Calculated properties

| crystal | symmetry | method | result |
|---|---|---|---|
| Mg7Zr | I4/mmm | r²SCAN | Mg–Mg nearest-neighbor distance 3.08 Å; minimum magnesium–zirconium bond distance d_min 3.13 Å |
| Tl2YInBr6 | R3 | r²SCAN+rVV10 | minimum yttrium–bromine bond distance d_min 2.78 Å; minimum indium–bromine bond distance d_min 3.15 Å; minimum thallium–bromine bond distance d_min 3.27 Å |
| Ca2Ga7Al | P-4m2 | r²SCAN | Ga–Ga nearest-neighbor distance 2.45 Å; minimum gallium–aluminum bond distance d_min 2.60 Å; minimum calcium–gallium bond distance d_min 3.27 Å |
| C12H10Br2N2 | P21/c | r²SCAN+rVV10 | minimum carbon–hydrogen bond distance d_min 1.08 Å; minimum carbon–nitrogen bond distance d_min 1.33 Å; minimum carbon–bromine bond distance d_min 1.99 Å |
| Pm6WO12 | R-3 | r²SCAN | minimum tungsten–oxygen bond distance d_min 1.95 Å; minimum promethium–oxygen bond distance d_min 2.27 Å |
| LaCo2Cu | R3m | r²SCAN | Co–Co nearest-neighbor distance 2.36 Å; minimum cobalt–copper bond distance d_min 2.43 Å; minimum lanthanum–cobalt bond distance d_min 2.91 Å |
| Ba4SrAu | P21/m | r²SCAN | minimum barium–gold bond distance d_min 3.28 Å; minimum barium–strontium bond distance d_min 4.09 Å |
| YbMgAu | Pnma | r²SCAN | minimum magnesium–gold bond distance d_min 2.81 Å; minimum ytterbium–gold bond distance d_min 3.07 Å |
| Ag4AuF | P4/mmm | r²SCAN | minimum silver–fluorine bond distance d_min 2.60 Å; Ag–Ag nearest-neighbor distance 2.88 Å; Au–Au nearest-neighbor distance 2.89 Å |
| Mg4SnBi | C2/c | r²SCAN | minimum magnesium–tin bond distance d_min 2.87 Å; minimum magnesium–bismuth bond distance d_min 2.99 Å |
| AcOsSi2 | P21/m | r²SCAN | minimum osmium–silicon bond distance d_min 2.43 Å; minimum actinium–silicon bond distance d_min 3.09 Å |
| Sr2Cu4Sn3Ge | P-4m2 | r²SCAN | minimum copper–germanium bond distance d_min 2.60 Å; minimum copper–tin bond distance d_min 2.60 Å; minimum strontium–tin bond distance d_min 3.41 Å |
| Ta3As | I-4 | r²SCAN | minimum tantalum–arsenic bond distance d_min 2.60 Å |
| Ba2Ga7Ge | P-4m2 | r²SCAN | Ga–Ga nearest-neighbor distance 2.60 Å; minimum gallium–germanium bond distance d_min 2.67 Å; minimum barium–gallium bond distance d_min 3.51 Å |
| Cs3Y2PaSe6 | C2/m | r²SCAN+rVV10 | minimum yttrium–selenium bond distance d_min 2.89 Å; minimum protactinium–selenium bond distance d_min 2.91 Å; minimum cesium–selenium bond distance d_min 3.55 Å |
| CaAuP | Pnma | r²SCAN | minimum gold–phosphorus bond distance d_min 2.35 Å; minimum calcium–phosphorus bond distance d_min 2.83 Å |
| ordered V7W0.5Mo0.5 | Cmmm | r²SCAN | V–V nearest-neighbor distance 2.54 Å; minimum vanadium–molybdenum bond distance d_min 2.61 Å; minimum vanadium–tungsten bond distance d_min 2.62 Å |
| TaRhZn2 | P4mm | r²SCAN | Zn–Zn nearest-neighbor distance 2.62 Å; minimum rhodium–zinc bond distance d_min 2.64 Å; minimum tantalum–rhodium bond distance d_min 2.66 Å |
| Ni5GeSb | P4/mmm | r²SCAN | minimum nickel–germanium bond distance d_min 2.34 Å; Ni–Ni nearest-neighbor distance 2.59 Å; minimum nickel–antimony bond distance d_min 2.59 Å |
| PtAg2Ga8 | C2/m | r²SCAN | Ga–Ga nearest-neighbor distance 2.50 Å; minimum platinum–gallium bond distance d_min 2.53 Å; minimum silver–gallium bond distance d_min 2.66 Å |
| Ru2FeAl | Fm-3m | r²SCAN | minimum ruthenium–aluminum bond distance d_min 2.57 Å; minimum ruthenium–iron bond distance d_min 2.57 Å |
| fluorcaphite (SrCa4(PO4)3F) | - | r²SCAN | minimum phosphorus–oxygen bond distance d_min 1.54 Å; minimum calcium–fluorine bond distance d_min 2.30 Å; minimum calcium–oxygen bond distance d_min 2.38 Å; minimum strontium–oxygen bond distance d_min 2.53 Å |
| La4AsN2 | Cmcm | r²SCAN | minimum lanthanum–nitrogen bond distance d_min 2.40 Å; minimum lanthanum–arsenic bond distance d_min 2.99 Å |
| Sc4Co2RhGa | R-3m | r²SCAN | minimum scandium–rhodium bond distance d_min 2.72 Å; minimum scandium–cobalt bond distance d_min 2.76 Å; minimum scandium–gallium bond distance d_min 2.82 Å |
| TlMo3Se3 | P63/m | r²SCAN | minimum molybdenum–selenium bond distance d_min 2.62 Å; minimum thallium–selenium bond distance d_min 3.47 Å |
| (HBr)2(Se2Br2) | P1 | r²SCAN+rVV10 | minimum hydrogen–bromine bond distance d_min 1.45 Å; Se–Se nearest-neighbor distance 2.30 Å; minimum selenium–bromine bond distance d_min 2.35 Å |
| Ti6CuSb2 | P-62m | r²SCAN | minimum titanium–copper bond distance d_min 2.47 Å; minimum titanium–antimony bond distance d_min 2.80 Å |
| BiNi2SnO6 | R3 | r²SCAN+U | minimum nickel–oxygen bond distance d_min 2.03 Å; minimum tin–oxygen bond distance d_min 2.05 Å; minimum bismuth–oxygen bond distance d_min 2.20 Å |
| CaHfNi2 | P4/mmm | r²SCAN | minimum hafnium–nickel bond distance d_min 2.64 Å; minimum calcium–nickel bond distance d_min 3.10 Å |
| KScP2Se7 | C2 | r²SCAN+rVV10 | minimum phosphorus–selenium bond distance d_min 2.18 Å; minimum scandium–selenium bond distance d_min 2.67 Å; minimum potassium–selenium bond distance d_min 3.39 Å |
| AlCl4 | C2/m | r²SCAN+rVV10 | Cl–Cl nearest-neighbor distance 1.99 Å; minimum aluminum–chlorine bond distance d_min 2.32 Å |
| Zr4CoAl | I422 | r²SCAN | minimum cobalt–aluminum bond distance d_min 2.64 Å; minimum zirconium–cobalt bond distance d_min 2.84 Å |